| formula | space group | functional | n-type DOS effective mass [mₑ] | conduction-band effective DOS at 300 K [cm^-3] | energy separation between the two lowest conduction bands [eV] | hole effective mass [mₑ] | DOS effective mass m*_DOS (holes) [mₑ] | valence band effective density of states Nv at 300 K [cm^-3] |
|---|---|---|---|---|---|---|---|---|
| Ca₃Be₆(B₃O₁₀)(BO₃)₂F | P6₃/m | r²SCAN | 5.6 | 3.3e+20 | 0.00 | 3.3 | 6.1 | 3.8e+20 |
| Na4OBr2 | I4/mmm | r²SCAN | 0.34 | 5e+18 | 2.34 | 5.8 | 12 | 9.9e+20 |
| C12H16NiO2S8 | P-1 | r2SCAN+rVV10 | 4.0 | 2e+20 | 1.50 | 2.2 | 4.6 | 2.5e+20 |
| CuScSnSe3 | P21/m | r²SCAN | 1.2 | 3.5e+19 | 0.33 | 1.1 | 1.6 | 4.9e+19 |